Relaxed structures from a DFT study of an O vacancy near the interface of SiO2 on the polar faces of GaN

They can include metastable forms and reference structures, such as a clean host or a free molecule. Learned potentials proposed many of the starting structures, and made any amorphous part.

A reaction's end (Ga79H8N75O72Si33), relaxed in r2SCAN:
267
Lattice="11.4786 0 0 -0.4415 11.4701 0 0.483 -0.349 25.1699" pbc="T T T"
N 2.291 8.871 0.396
N 8.472 7.257 0.511
N 4.583 11.139 0.621
N 9.404 4.229 0.698
N 6.265 4.924 0.741
N 3.254 5.815 0.723
N 0.131 6.53 0.731
N 5.419 8.027 0.747
N 1.901 0.512 0.841
N 1.029 3.517 0.837
N 10.716 9.62 0.828
N 7.725 10.391 0.834
N 10.323 1.231 0.898
N 7.208 1.957 0.881
N 4.133 2.768 0.971
Ga 4.073 9.368 1.218
Ga 8.03 5.477 1.261
Ga 1.888 7.101 1.276
Ga 10.263 7.786 1.26
Ga 7.2 8.586 1.333
Ga 1.037 10.136 1.316
Ga 6.759 0.147 1.378
Ga 3.728 0.929 1.364
Ga 8.985 2.476 1.427
Ga 2.789 4.058 1.404
Ga 11.14 4.786 1.359
Ga 5.022 6.229 1.427
Ga 0.571 1.751 1.499
Ga 5.903 3.228 1.517
Ga 9.454 10.935 1.49
N 10.257 7.812 3.249
N 4.091 9.347 3.225
N 6.757 0.152 3.34
N 3.685 0.926 3.337
N 11.156 4.758 3.318
N 8.069 5.529 3.256
N 1.904 7.082 3.259
N 7.198 8.571 3.288
N 1.03 10.105 3.275
N 0.589 1.713 3.417
N 8.957 2.471 3.381
N 5.881 3.223 3.434
N 2.775 4.016 3.351
N 4.998 6.28 3.353
N 9.422 10.882 3.414
Ga 0.125 6.556 3.907
Ga 8.513 7.293 3.941
Ga 5.42 8.084 3.93
Ga 2.352 8.849 3.938
Ga 10.747 9.576 3.945
Ga 1.917 0.412 3.966
Ga 10.293 1.205 4.022
Ga 7.198 1.929 4.007
Ga 4.091 2.719 3.995
Ga 1.012 3.51 3.991
Ga 9.385 4.272 3.96
Ga 6.333 5.022 3.994
Ga 3.219 5.8 3.957
Ga 7.641 10.348 3.973
Ga 4.549 11.109 3.959
N 1.9 0.404 5.919
N 7.181 1.936 5.944
N 4.084 2.718 5.949
N 1.005 3.485 5.926
N 9.378 4.266 5.913
N 6.314 5.021 5.939
N 3.232 5.785 5.902
N 0.131 6.545 5.88
N 8.511 7.298 5.905
N 5.431 8.074 5.902
N 2.354 8.851 5.899
N 10.753 9.581 5.9
N 7.641 10.345 5.929
N 4.551 11.111 5.924
N 10.292 1.186 5.969
Ga 8.945 2.473 6.54
Ga 11.155 4.752 6.531
Ga 1.91 7.06 6.51
Ga 10.276 7.813 6.538
Ga 9.42 10.842 6.547
Ga 6.761 0.149 6.57
Ga 3.658 0.916 6.554
Ga 0.6 1.695 6.566
Ga 5.865 3.235 6.559
Ga 2.757 4.015 6.559
Ga 8.063 5.529 6.598
Ga 4.99 6.292 6.573
Ga 7.194 8.568 6.574
Ga 4.117 9.332 6.576
Ga 1.02 10.103 6.578
N 1.933 7.057 8.438
N 6.77 0.148 8.528
N 3.648 0.913 8.507
N 0.612 1.68 8.525
N 8.926 2.463 8.468
N 5.85 3.237 8.507
N 2.724 4.021 8.5
N 11.146 4.726 8.477
N 4.994 6.283 8.539
N 10.268 7.809 8.493
N 7.203 8.567 8.541
N 9.439 10.822 8.498
N 8.04 5.518 8.562
N 4.132 9.325 8.55
N 1.021 10.104 8.556
Ga 10.274 1.184 9.02
Ga 0.163 6.531 9.006
Ga 7.17 1.956 9.136
Ga 4.055 2.738 9.067
Ga 9.379 4.228 9.134
Ga 2.34 8.806 9.147
Ga 4.55 11.142 9.128
Ga 1.914 0.407 9.23
Ga 0.982 3.471 9.187
Ga 6.269 4.994 9.241
Ga 3.22 5.783 9.18
Ga 8.518 7.294 9.202
Ga 5.465 8.036 9.21
Ga 10.752 9.554 9.21
Ga 7.679 10.351 9.172
N 10.239 1.189 10.899
N 0.226 6.526 10.873
N 3.991 2.764 10.952
N 7.129 1.958 11.086
N 9.361 4.207 11.073
N 3.23 5.772 11.103
N 2.377 8.803 11.096
N 7.744 10.371 11.122
N 4.538 11.156 11.108
N 0.906 3.437 11.212
N 8.514 7.272 11.181
N 5.487 8.053 11.234
N 10.794 9.49 11.248
N 1.933 0.41 11.294
N 6.218 4.959 11.255
Ga 4.133 9.347 11.485
Ga 11.109 4.846 11.611
Ga 6.801 0.162 11.708
Ga 3.754 1.051 11.748
Ga 0.44 1.581 11.702
Ga 8.925 2.418 11.674
Ga 5.723 3.121 11.726
Ga 10.352 7.6 11.674
Ga 9.541 10.91 11.684
Ga 2.724 4.006 11.794
Ga 8.02 5.451 11.769
Ga 1.897 7.003 11.79
Ga 7.274 8.619 11.888
Ga 1.096 10.035 11.922
Ga 4.915 6.269 11.965
O 10.632 6.031 13.068
O 10.947 0.309 13.195
O 4.883 2.009 13.201
H 2.742 3.943 13.318
H 1.682 6.927 13.297
O 6.632 -0.187 13.444
O 8.924 1.972 13.434
O 8.177 5.291 13.559
O 7.407 8.921 13.685
O 1.455 9.742 13.667
O 4.794 6.355 13.794
Si 9.598 5.563 14.247
Si 9.809 0.909 14.258
Si 7.063 10.337 14.406
Si 4.95 2.382 14.807
O 8.482 11.106 14.759
O 6.051 3.596 14.868
O 3.15 8.048 14.924
Si 2.37 9.464 14.949
O 10.119 4.231 14.975
O 3.53 10.612 14.969
Si 3.921 6.641 15.126
O 3.491 2.869 15.303
O 2.809 5.45 15.32
O 9.61 6.81 15.282
O 10.565 1.658 15.475
O 0.962 3.478 15.671
O 6.09 10.206 15.71
O 5.412 1.162 15.755
Si 10.875 3.183 15.94
Si 2.482 3.98 15.912
O 7.356 5.805 16.029
Si 4.724 11.039 15.987
Si 6.768 4.276 16.158
O 1.509 9.534 16.303
Si 8.499 6.914 16.44
O 4.768 6.743 16.547
O 7.896 3.259 16.702
O 8.157 8.49 16.659
O 10.469 9.85 16.849
O 5.609 4.393 17.292
O 10.337 3.317 17.482
O 2.632 4.034 17.496
Si 0.46 9.553 17.502
Si 8.991 9.622 17.485
O 4.227 10.733 17.497
O 8.073 10.942 17.682
Si 5.248 5.879 17.857
O 9.096 6.438 17.868
Si 8.804 3.166 18.051
O 0.47 8.116 18.277
O 0.889 10.745 18.534
O 6.58 6.378 18.687
O 8.537 1.784 18.829
Si 2.713 4.794 18.899
O 4.036 5.742 18.915
Si 4.849 -0.245 19.03
Si 7.978 0.279 18.999
O 9.35 9.167 19.006
O 8.344 4.327 19.096
O 1.409 5.726 19.139
Si 8.12 5.936 19.065
O 6.389 0.218 19.17
O 3.959 1.095 19.25
Si 0.959 7.227 19.545
O 2.834 3.585 19.945
O 3.99 9.992 20.036
Si 1.178 -0.217 20.075
O 2.278 7.941 20.146
Si 3.127 2.039 20.284
O 8.122 11.043 20.343
O 1.67 1.299 20.356
Si 9.412 10.077 20.355
O 8.59 6.594 20.457
O 10.665 11.087 20.472
O 11.227 7.086 20.641
Si 2.828 9.25 20.917
H 5.073 6.823 21.042
O 1.608 10.302 21.043
Si 9.766 7.338 21.293
H 5.445 7.42 21.282
O 9.484 8.925 21.468
O 4.031 2.183 21.611
O 5.285 0.017 22.41
O 3.136 8.719 22.442
Si 4.862 1.513 22.809
O 9.652 6.759 22.827
O 6.079 2.319 23.521
O 4.918 4.579 23.471
O 2.506 5.699 23.483
O 5.495 8.841 23.503
O 9.835 2.29 23.593
O 8.415 4.46 23.638
O 11.167 4.636 23.578
O 0.853 7.872 23.607
O 1.121 1.244 23.734
O 6.979 6.551 23.687
O 7.718 -0.294 23.777
O 8.261 8.656 23.799
Si 2.182 8.756 23.769
O 1.771 10.319 23.801
Ga 5.546 10.613 23.807
O 9.878 10.693 23.799
Ga 6.619 4.096 23.933
Ga 0.766 6.055 23.932
Si 8.518 7.077 23.943
O 3.694 1.201 23.959
Si 9.851 3.825 24.041
Ga 10.859 0.921 24.096
Si 3.976 5.702 24.102
Si 5.626 7.411 24.155
Si 8.425 10.182 24.229
Si 2.346 0.379 24.257
H 7.647 1.589 25.024
H 1.492 3.088 24.986
H 11.142 9.351 24.978
H 4.686 2.437 25.125

A reaction's end (Ga79H8N75O72Si33), relaxed in r2SCAN:
267
Lattice="11.4786 0 0 -0.4415 11.4701 0 0.483 -0.349 25.1699" pbc="T T T"
N 2.303 8.825 0.409
N 8.491 7.233 0.532
N 3.202 5.778 0.648
N 4.592 11.139 0.595
N 9.344 4.194 0.686
N 6.21 4.926 0.718
N 0.103 6.463 0.719
N 5.475 8.076 0.718
N 1.874 0.444 0.839
N 10.709 9.568 0.84
N 10.309 1.207 0.912
N 7.176 1.955 0.896
N 4.081 2.746 0.948
N 0.988 3.465 0.875
N 7.731 10.394 0.86
Ga 4.079 9.369 1.2
Ga 3.703 0.902 1.332
Ga 7.99 5.454 1.254
Ga 4.969 6.253 1.327
Ga 1.86 7.06 1.258
Ga 10.269 7.737 1.272
Ga 1.032 10.08 1.321
Ga 6.752 0.141 1.39
Ga 8.961 2.446 1.437
Ga 2.742 4.03 1.417
Ga 11.092 4.73 1.371
Ga 7.24 8.589 1.367
Ga 0.563 1.704 1.504
Ga 5.856 3.222 1.5
Ga 9.466 10.91 1.509
N 8.044 5.512 3.247
N 1.888 7.056 3.241
N 4.083 9.333 3.206
N 6.745 0.137 3.348
N 3.67 0.906 3.318
N 11.128 4.731 3.327
N 4.97 6.281 3.284
N 10.251 7.785 3.256
N 7.199 8.558 3.305
N 1.02 10.075 3.281
N 0.58 1.684 3.424
N 8.942 2.449 3.39
N 5.857 3.213 3.419
N 2.759 4 3.355
N 9.419 10.859 3.429
Ga 3.211 5.787 3.941
Ga 0.115 6.527 3.908
Ga 8.506 7.269 3.945
Ga 5.409 8.066 3.911
Ga 2.346 8.822 3.926
Ga 1.909 0.385 3.964
Ga 10.284 1.186 4.03
Ga 7.176 1.921 4.004
Ga 4.074 2.697 3.986
Ga 0.993 3.486 3.99
Ga 9.357 4.252 3.964
Ga 6.297 5.02 3.964
Ga 10.741 9.55 3.955
Ga 7.634 10.339 3.984
Ga 4.534 11.095 3.952
N 1.891 0.386 5.918
N 7.165 1.926 5.942
N 4.07 2.702 5.941
N 0.993 3.469 5.924
N 9.361 4.253 5.915
N 6.295 5.013 5.917
N 3.225 5.771 5.888
N 0.123 6.527 5.88
N 8.502 7.282 5.906
N 5.421 8.059 5.888
N 2.347 8.833 5.89
N 10.744 9.563 5.907
N 7.631 10.335 5.936
N 4.539 11.098 5.919
N 10.28 1.172 5.976
Ga 8.93 2.459 6.539
Ga 5.849 3.227 6.55
Ga 11.141 4.736 6.529
Ga 1.903 7.043 6.503
Ga 10.267 7.795 6.54
Ga 6.748 0.139 6.569
Ga 3.647 0.901 6.552
Ga 0.591 1.679 6.565
Ga 2.746 4.002 6.551
Ga 8.044 5.515 6.592
Ga 4.978 6.282 6.567
Ga 7.182 8.554 6.569
Ga 4.109 9.318 6.569
Ga 1.014 10.086 6.575
Ga 9.412 10.827 6.551
N 1.926 7.046 8.432
N 6.76 0.14 8.527
N 3.641 0.904 8.506
N 0.604 1.669 8.523
N 8.916 2.454 8.467
N 5.84 3.231 8.5
N 2.716 4.012 8.494
N 11.136 4.715 8.475
N 4.985 6.275 8.533
N 10.259 7.798 8.494
N 7.193 8.558 8.536
N 4.124 9.316 8.545
N 9.432 10.812 8.501
N 8.027 5.509 8.557
N 1.014 10.092 8.553
Ga 10.265 1.175 9.018
Ga 0.157 6.521 9.001
Ga 7.159 1.95 9.133
Ga 4.046 2.73 9.064
Ga 9.368 4.221 9.131
Ga 2.333 8.795 9.142
Ga 4.542 11.132 9.127
Ga 1.905 0.398 9.227
Ga 0.974 3.461 9.184
Ga 6.259 4.985 9.239
Ga 3.212 5.774 9.177
Ga 8.507 7.285 9.2
Ga 5.457 8.028 9.207
Ga 10.745 9.543 9.209
Ga 7.67 10.342 9.171
N 10.23 1.184 10.896
N 3.985 2.759 10.95
N 0.223 6.521 10.867
N 7.122 1.954 11.084
N 9.353 4.205 11.072
N 3.224 5.766 11.101
N 2.371 8.797 11.091
N 7.737 10.366 11.12
N 4.532 11.15 11.111
N 0.899 3.431 11.21
N 8.506 7.27 11.179
N 5.482 8.05 11.23
N 1.927 0.406 11.287
N 6.213 4.954 11.252
N 10.79 9.486 11.251
Ga 4.125 9.34 11.485
Ga 11.103 4.842 11.605
Ga 6.796 0.159 11.708
Ga 3.746 1.047 11.743
Ga 0.432 1.574 11.703
Ga 8.918 2.414 11.67
Ga 5.717 3.118 11.728
Ga 10.347 7.594 11.67
Ga 9.535 10.906 11.681
Ga 2.716 4 11.793
Ga 8.014 5.449 11.77
Ga 1.892 6.999 11.787
Ga 7.268 8.617 11.892
Ga 1.095 10.033 11.917
Ga 4.912 6.265 11.96
O 10.629 6.04 13.058
O 10.955 0.319 13.189
O 4.882 2.032 13.209
H 2.731 3.941 13.318
H 1.68 6.933 13.296
O 6.64 -0.166 13.45
O 8.931 1.982 13.433
O 8.176 5.31 13.561
O 7.399 8.934 13.688
O 1.486 9.771 13.66
O 4.81 6.362 13.787
Si 9.601 5.575 14.243
Si 9.82 0.921 14.256
Si 7.069 10.354 14.41
Si 4.961 2.412 14.813
O 8.495 11.116 14.756
O 6.061 3.625 14.872
O 3.184 8.077 14.904
Si 2.396 9.489 14.945
O 10.129 4.238 14.957
O 3.547 10.645 14.983
Si 3.943 6.664 15.118
O 3.508 2.904 15.324
O 2.821 5.483 15.317
O 9.629 6.818 15.282
O 10.582 1.673 15.468
O 0.978 3.503 15.666
O 6.103 10.236 15.723
O 5.43 1.195 15.76
Si 10.891 3.2 15.929
Si 2.491 4.017 15.917
O 7.378 5.825 16.038
Si 4.739 11.075 16
Si 6.782 4.297 16.163
O 1.533 9.546 16.298
Si 8.524 6.932 16.444
O 4.795 6.771 16.536
O 7.907 3.274 16.7
O 8.186 8.51 16.656
O 10.5 9.863 16.86
O 5.628 4.425 17.301
O 10.355 3.347 17.469
O 2.623 4.096 17.503
Si 0.494 9.565 17.505
Si 9.019 9.637 17.488
O 4.238 10.788 17.514
O 8.107 10.961 17.683
Si 5.276 5.918 17.854
O 9.12 6.463 17.875
Si 8.825 3.19 18.044
O 0.519 8.13 18.279
O 0.928 10.745 18.546
O 6.605 6.415 18.692
O 8.581 1.806 18.825
Si 2.747 4.845 18.908
O 4.063 5.8 18.912
Si 8.014 0.306 18.995
O 9.369 9.176 19.009
Si 4.885 -0.205 19.05
O 8.357 4.348 19.087
Si 8.14 5.957 19.068
O 6.425 0.261 19.16
O 1.458 5.778 19.2
O 3.99 1.124 19.317
Si 0.99 7.279 19.578
O 2.896 3.633 19.945
O 4.048 10.014 20.042
Si 1.203 -0.177 20.069
O 2.265 8.031 20.227
O 1.618 1.376 20.26
Si 3.093 2.075 20.288
O 8.158 11.072 20.34
Si 9.429 10.083 20.36
O 8.609 6.595 20.47
O 10.707 11.058 20.492
O 11.235 7.13 20.635
Si 2.877 9.339 20.958
O 1.709 10.453 21.077
Si 9.78 7.353 21.297
O 9.465 8.933 21.477
O 3.865 2.178 21.699
O 5.422 0.104 22.312
O 3.22 8.84 22.491
Si 4.783 1.484 22.806
O 9.712 6.777 22.833
O 4.877 4.749 23.373
O 5.776 9.003 23.382
O 10.946 4.595 23.488
H 3.15 6.635 23.49
O 1.03 7.578 23.517
O 9.749 2.196 23.62
O 5.885 2.367 23.6
O 8.285 4.338 23.59
O 1.129 1.163 23.709
O 2.136 4.572 23.739
O 7.093 6.585 23.673
O 7.808 -0.203 23.826
Si 2.213 8.635 23.778
Ga 5.619 10.739 23.774
O 9.934 10.663 23.831
O 3.701 0.924 23.942
Ga 6.503 4.126 23.928
Ga 0.732 5.79 23.93
H 4.677 6.953 23.89
O 8.35 8.675 23.852
O 1.583 10.142 23.865
Si 9.717 3.741 24.024
Si 3.535 5.315 24.007
Si 8.62 7.102 23.967
Ga 10.868 0.907 24.108
Si 5.899 7.625 24.117
Si 2.288 0.223 24.248
Si 8.465 10.212 24.264
H 7.652 1.577 25.039
H 1.506 3.118 25.017
H 11.131 9.34 24.993
H 4.675 2.417 25.103

A reaction's end (Ga79H8N75O72Si33), relaxed in HSE06:
267
Lattice="11.4786 0 0 -0.4415 11.4701 0 0.483 -0.349 25.1699" pbc="T T T"
N 2.297 8.872 0.406
N 8.476 7.261 0.518
N 4.587 11.142 0.635
N 9.407 4.233 0.707
N 6.266 4.925 0.749
N 3.258 5.814 0.733
N 0.136 6.532 0.743
N 1.032 3.518 0.848
N 5.423 8.029 0.762
N 10.72 9.622 0.838
N 7.727 10.392 0.849
N 1.905 0.511 0.852
N 10.324 1.235 0.908
N 7.21 1.959 0.892
N 4.135 2.767 0.979
Ga 4.077 9.372 1.226
Ga 8.032 5.481 1.262
Ga 1.893 7.102 1.282
Ga 10.268 7.789 1.268
Ga 7.205 8.587 1.341
Ga 1.041 10.136 1.322
Ga 6.761 0.15 1.387
Ga 3.731 0.93 1.375
Ga 8.987 2.479 1.433
Ga 2.792 4.057 1.411
Ga 11.143 4.788 1.367
Ga 5.025 6.231 1.433
Ga 0.574 1.752 1.504
Ga 5.904 3.23 1.523
Ga 9.458 10.938 1.494
N 4.093 9.349 3.231
N 6.759 0.154 3.347
N 3.687 0.927 3.344
N 11.159 4.76 3.324
N 8.071 5.532 3.258
N 1.907 7.084 3.264
N 10.259 7.814 3.254
N 7.201 8.573 3.294
N 1.033 10.106 3.279
N 0.591 1.715 3.421
N 8.96 2.474 3.386
N 5.882 3.226 3.439
N 2.777 4.018 3.356
N 5.001 6.282 3.357
N 9.425 10.884 3.418
Ga 0.128 6.559 3.909
Ga 8.515 7.295 3.943
Ga 5.423 8.085 3.932
Ga 2.355 8.85 3.942
Ga 10.749 9.578 3.947
Ga 1.919 0.413 3.968
Ga 10.296 1.207 4.023
Ga 7.2 1.932 4.009
Ga 4.094 2.721 3.998
Ga 1.014 3.512 3.993
Ga 9.386 4.276 3.961
Ga 6.335 5.024 3.995
Ga 3.221 5.803 3.959
Ga 7.645 10.35 3.975
Ga 4.551 11.11 3.962
N 1.901 0.406 5.919
N 7.182 1.939 5.944
N 4.085 2.72 5.949
N 1.006 3.488 5.925
N 9.379 4.269 5.913
N 6.316 5.024 5.938
N 3.233 5.787 5.902
N 0.133 6.547 5.88
N 8.513 7.3 5.905
N 5.432 8.076 5.903
N 2.355 8.853 5.9
N 10.755 9.583 5.9
N 7.643 10.347 5.929
N 4.552 11.113 5.926
N 10.294 1.189 5.969
Ga 8.946 2.476 6.535
Ga 11.156 4.755 6.528
Ga 1.911 7.061 6.508
Ga 10.277 7.815 6.536
Ga 9.422 10.844 6.543
Ga 6.763 0.151 6.566
Ga 3.659 0.918 6.55
Ga 0.602 1.698 6.563
Ga 5.866 3.238 6.556
Ga 2.758 4.017 6.556
Ga 8.064 5.532 6.595
Ga 4.992 6.294 6.57
Ga 7.196 8.57 6.57
Ga 4.119 9.334 6.575
Ga 1.021 10.106 6.575
N 1.931 7.059 8.435
N 6.77 0.151 8.521
N 3.648 0.916 8.502
N 0.613 1.682 8.52
N 8.927 2.467 8.463
N 5.851 3.241 8.502
N 2.724 4.024 8.495
N 11.146 4.729 8.472
N 4.995 6.285 8.533
N 10.268 7.812 8.49
N 7.203 8.57 8.535
N 4.132 9.328 8.549
N 1.021 10.107 8.55
N 9.44 10.824 8.493
N 8.039 5.522 8.557
Ga 10.275 1.186 9.009
Ga 0.162 6.533 9
Ga 7.17 1.959 9.126
Ga 4.056 2.741 9.058
Ga 9.379 4.232 9.126
Ga 2.337 8.809 9.138
Ga 4.551 11.146 9.118
Ga 1.914 0.408 9.222
Ga 0.982 3.474 9.18
Ga 6.269 4.997 9.236
Ga 3.22 5.786 9.172
Ga 8.517 7.296 9.195
Ga 5.466 8.037 9.202
Ga 10.753 9.557 9.203
Ga 7.679 10.354 9.162
N 10.239 1.192 10.886
N 3.991 2.767 10.941
N 0.221 6.528 10.867
N 7.128 1.962 11.074
N 9.359 4.211 11.063
N 3.229 5.775 11.094
N 2.376 8.809 11.086
N 7.744 10.377 11.11
N 4.537 11.159 11.096
N 0.901 3.44 11.201
N 6.217 4.963 11.249
N 8.512 7.277 11.173
N 5.485 8.057 11.222
N 10.794 9.493 11.239
N 1.934 0.413 11.283
Ga 4.132 9.35 11.459
Ga 11.105 4.85 11.602
Ga 6.8 0.166 11.693
Ga 3.753 1.055 11.731
Ga 0.442 1.584 11.682
Ga 8.925 2.42 11.656
Ga 5.722 3.124 11.713
Ga 10.349 7.605 11.661
Ga 9.542 10.914 11.669
Ga 2.72 4.008 11.778
Ga 8.022 5.454 11.762
Ga 1.896 7.008 11.775
Ga 7.272 8.627 11.875
Ga 1.096 10.038 11.916
Ga 4.913 6.273 11.957
O 10.626 6.033 13.06
O 10.945 0.317 13.175
O 4.872 2.025 13.192
H 2.733 3.937 13.306
H 1.675 6.933 13.287
O 6.629 -0.173 13.428
O 8.936 1.981 13.415
O 8.183 5.291 13.549
O 7.397 8.941 13.667
O 1.468 9.742 13.659
O 4.773 6.369 13.784
Si 9.811 0.916 14.238
Si 9.598 5.563 14.242
Si 7.059 10.354 14.388
O 8.479 11.119 14.735
Si 4.937 2.382 14.8
O 6.042 3.587 14.879
O 3.125 8.034 14.941
O 10.124 4.236 14.974
Si 2.359 9.455 14.953
O 3.527 10.589 14.985
Si 3.908 6.634 15.121
O 3.48 2.87 15.298
O 2.801 5.441 15.308
O 9.598 6.803 15.282
O 10.566 1.661 15.455
O 5.386 1.157 15.742
O 0.956 3.473 15.675
O 6.094 10.222 15.695
Si 10.87 3.18 15.934
Si 2.473 3.978 15.908
O 7.351 5.79 16.03
Si 4.722 11.035 15.986
Si 6.761 4.264 16.166
O 1.486 9.532 16.296
Si 8.492 6.897 16.443
O 4.76 6.723 16.54
O 7.888 3.251 16.709
O 8.152 8.47 16.675
O 10.457 9.829 16.855
O 5.607 4.384 17.299
O 10.329 3.302 17.474
O 2.622 4.046 17.491
Si 0.449 9.539 17.502
Si 8.983 9.604 17.494
O 4.248 10.732 17.503
O 8.068 10.923 17.693
Si 5.245 5.869 17.853
O 9.089 6.415 17.866
Si 8.8 3.154 18.051
O 0.475 8.103 18.276
O 0.873 10.732 18.532
O 6.578 6.362 18.684
O 8.535 1.771 18.824
Si 2.714 4.79 18.899
O 4.035 5.737 18.913
Si 4.859 -0.259 19.039
Si 7.981 0.268 19.004
O 9.352 9.162 19.013
O 8.344 4.311 19.099
Si 8.114 5.917 19.063
O 6.396 0.202 19.19
O 1.413 5.719 19.158
O 3.969 1.078 19.264
Si 0.955 7.22 19.55
O 2.845 3.572 19.931
O 3.995 9.977 20.037
Si 1.179 -0.223 20.068
O 2.265 7.942 20.155
O 1.669 1.295 20.336
Si 3.128 2.028 20.28
O 8.135 11.043 20.347
Si 9.416 10.07 20.358
O 8.587 6.58 20.451
O 10.673 11.07 20.483
O 11.217 7.082 20.638
Si 2.827 9.246 20.919
H 5.12 6.833 21.043
O 1.621 10.311 21.035
Si 9.756 7.329 21.289
H 5.481 7.445 21.267
O 9.473 8.914 21.466
O 4.014 2.173 21.617
O 5.292 0.029 22.429
O 3.13 8.718 22.445
Si 4.856 1.519 22.816
O 9.636 6.761 22.824
O 6.064 2.334 23.524
O 4.926 4.602 23.473
O 2.516 5.711 23.501
O 5.482 8.846 23.531
O 9.849 2.304 23.602
O 11.163 4.653 23.593
O 0.863 7.875 23.628
O 8.416 4.465 23.657
O 6.98 6.563 23.703
O 7.719 -0.293 23.803
O 1.125 1.238 23.756
O 8.263 8.662 23.813
Si 2.19 8.756 23.78
O 1.787 10.32 23.813
Ga 5.549 10.618 23.82
O 9.874 10.701 23.823
Ga 6.618 4.103 23.939
Ga 0.777 6.058 23.947
O 3.696 1.203 23.97
Si 8.518 7.084 23.95
Ga 10.86 0.927 24.105
Si 9.854 3.835 24.053
Si 3.984 5.711 24.116
Si 5.629 7.418 24.175
Si 8.425 10.185 24.248
Si 2.353 0.378 24.271
H 7.649 1.588 25.038
H 1.495 3.086 24.999
H 11.148 9.352 24.989
H 4.687 2.427 25.134
